r2SCAN+rVV10 run on Si₀.₅Ge₀.₅(100)-(2×1) with Cl-capped dimers (one Cl per dimer atom) and adsorbed SiHCl₃, associative (non-dissociative) adsorption at 0.82 nm⁻² (remark: one random arrangement of the alloy) finished: deformation energy of the surface = 0.00 eV, deformation energy of the adsorbate = 0.00 eV, interaction energy of the deformed adsorbate and surface = -0.27 eV, nonlocal dispersion term of the adsorption energy = -0.21 eV, zero-point energy change on adsorption = 0.01 eV, highest harmonic wavenumber of the adsorbate = 2326 cm-1
r2SCAN+rVV10 run on HfCp2Cl2 adsorbed on Si(100)-(2×1), with one Cl on each dimer atom, associative (non-dissociative) adsorption at 0.85 nm⁻² finished: deformation energy of the surface = 0.01 eV, deformation energy of the adsorbate = 0.00 eV, interaction energy of the deformed adsorbate and surface = -0.53 eV, nonlocal dispersion term of the adsorption energy = -0.39 eV